DFT results

When Cu₂ZnSnS₄ (001) grown on SrO₂ (001) is calculated with r2SCAN+rVV10 with HSE06 band edges, the VBO (Cu₂ZnSnS₄ relative to SrO₂) is 1.33 eV and the CBO (Cu₂ZnSnS₄ relative to SrO₂) is -2.05 eV.

We ran r2SCAN+rVV10 on Pnma Ni3B(010) on Cmcm SnSe(010) and found that its minimum interfacial distance is 2.29 Å and its interface dipole potential is 0.454 eV.